Simulation summary

According to PBEsol, NiRu (P4/mmm) (remark: without LO-TO splitting) has a maximum zone-center phonon frequency (no LO-TO splitting) of 243 cm⁻¹.
At the EAM (force field) level, AlCu2Pt (P-3m1) (remark: without LO-TO splitting) shows a maximum zone-center phonon frequency (no LO-TO splitting) of 279 cm⁻¹.
According to LDA, hcp Y (P63/mmc) (remark: without LO-TO splitting) has a maximum zone-center phonon frequency (no LO-TO splitting) of 148 cm⁻¹.
At the PBE level, BeCdSSe (P3m1) (remark: without LO-TO splitting) shows a maximum zone-center phonon frequency (no LO-TO splitting) of 505 cm⁻¹.